With r2SCAN, we obtain for Ba2ZnF6 (space group P-3m1) a volume of 14.5 Å³ per atom.

With optB88-vdW, we obtain for ordered Hf0.8Zr0.2S1.8Te0.2 (space group P3m1) a density of states within about 0.4 eV of the Fermi level of 0.180 states/eV per atom.

Calculations on CaSn4Se3S2 (space group Cm) with PBEsol yield a volume of 25.3 Å³ per atom.

Calculations on CuTaO3 (space group R-3) with MACE-MPA-0 (machine-learned potential) (remark: doubtful: the cell is unstable against strain in DFT) yield a shear modulus (Hill average) of 16.06 GPa, a Young's modulus (Hill average) of 45.59 GPa, an elastic constant C11 of 246.3 GPa, an elastic constant C12 of 156.6 GPa, an elastic constant C13 of 60.12 GPa and an elastic constant C33 of 65.76 GPa.

Calculations on YCo4Sn (space group Cmmm) with r2SCAN yield a formation energy of -0.18 eV per atom.

Calculations on LaCuS2 (space group P3m1) (+1.5% [0001]/[1-100] shear strain) with HISS yield a calculated smallest direct gap of 3.473 eV, an energy relative to the unstrained cell of 0.307 meV/atom and a shear stress of 0.291 GPa.

With r2SCAN, we obtain for Mg4ZnS2Se3 (space group Imm2) (-1.5% biaxial strain in the (001) plane) a static dielectric constant of 7.0.

With HSE06, we obtain for Ag2AsPN4 (space group I-4) a shear modulus (Hill average) of 72.13 GPa, a Young's modulus (Hill average) of 189.5 GPa, a highest zone-centre vibration of the computed cell of 1016 cm⁻¹, an energy of mixing from AgPN2 and AgAsN2 in the I-42d structure of 3.780 meV/atom, a Poisson's ratio (Hill average) of 0.314 and a longitudinal speed of sound in a polycrystal of 6.333 km/s.

With OFR2, we obtain for Ta4AlW5 (space group P4/mmm) a density of states within about 0.2 eV of the Fermi level of 0.697 states/eV per atom.

With GLLB-SC, we obtain for VBiO5 (space group C2/c) ((001)-plane biaxial strain: -0.75%) a calculated band gap of 2.43 eV.

With r²SCAN+SOC, we obtain for TaV3Zn2C2 (space group P3m1) a volume of 12.5 Å³ per atom.

Calculations on ordered InGa0.5Al0.5Sb0.5As2.5 (space group Cm) with MACE-MPA-0 (machine-learned potential) yield a highest zone-centre vibration of the computed cell of 334.7 cm⁻¹.

Calculations on ordered Rb0.5K1.5ZnAsH (space group Pm) (-1.2% uniaxial deformation along [001]) with evGW@r²SCAN yield a calculated smallest direct gap of 3.405 eV.

With LC-ωPBE, we obtain for Au2HgGeS2Te2 (space group C2) (constrained to the Ag2HgGeS2Te2 lattice) a calculated band gap of 5.98 eV.

Calculations on K2MgH3F (space group Immm) ((001)-plane biaxial strain: +2%) with r²SCAN+D3(BJ) (remark: without LO-TO splitting) yield a highest zone-center phonon frequency of 1175 cm⁻¹.

With PET-OMat-S (machine-learned potential), we obtain for Ga2B6N5P3 (space group P3m1) a lowest optical phonon at the zone centre (negative if imaginary) of 55.95 cm⁻¹.

Calculations on Cu3AsS2Se2 (space group C2) with PBEsol yield a formation energy of -0.19 eV per atom.

With HSE06, we obtain for Hf2PtAu (space group Cmmm) (remark: doubtful: it includes the strain energy of another functional's geometry) a formation energy of -0.72 eV per atom.

Measurements on LaCuOS (P4/nmm) find a band gap of 3.1 eV (298 K). With PBEsol, we obtain for LaCuOS (lanthanum copper oxysulfide) (space group P4/nmm) a calculated band gap of 1.57 eV.

With LDA, we obtain for Ca3BPO3 (space group P63/mmc) a volume of 15.8 Å³ per atom.

Calculations on Zr2N (space group P-3m1) with HSE06 yield a density of states within about 0.2 eV of the Fermi level of 0.626 states/eV per atom and a mean Fermi velocity of 3.401 10⁵ m/s.

Calculations on Cd2Si2P3Bi (space group C2) with TASK yield a hole mass (harmonic mean over directions) of 0.210 m_e.

With HSE12s, we obtain for rhombohedral lanthanum orthoferrite (remark: doubtful) a calculated band gap of 3.05 eV.

With PBEsol, we obtain for LaMn2O6 (space group P-31m) a volume of 11.9 Å³ per atom.

Calculations on ordered PtBr0.5Cl2.5I (space group Cm) with rVV10 yield a density of 5.746 g/cm³, a mean distance to the nearest neighbour of 2.466 Å, a lattice constant a of 11.45 Å, a lattice constant b of 7.723 Å, a lattice constant c of 7.911 Å and a β of the conventional cell of 131.9 °.

With SG4, we obtain for BeZn3S2Se2 (space group R3m) a hole mass (harmonic mean over directions) of 0.362 m_e.

Calculations on Cs2BaCl2Br2 (space group I4/mmm) with LDA yield a mean electronic relative permittivity of 2.590, a long-wavelength refractive index (mean over directions) of 1.609 and a birefringence (extraordinary less ordinary index) of 0.041.

With PBEsol, we obtain for PdRh2Zn (space group I-4m2) a resistivity at 300 K of 30.6 μΩ cm.

Calculations on SrMgO2 (space group P4/nmm) with vdW-DF3-opt2 yield a lowest optical phonon at the zone centre (negative if imaginary) of 63.53 cm⁻¹.

Calculations on Zr4LiCu (space group Cmmm) with HSE06 yield a volume of 20.0 Å³ per atom.

Calculations on SrPbO2 (space group Pmmn) with r²SCAN+rVV10 yield a formation energy of -2.04 eV per atom.

With rVV10, we obtain for CoSiSO2 (space group Pmc21) (external pressure of 4 GPa) (remark: without LO-TO splitting) a highest zone-center phonon frequency of 873 cm⁻¹.